Within r2SCAN+rVV10, SnBiLaS$_5$ (Pnma, No. 62) is found to have an atomic volume of 22.6 Å³ per atom.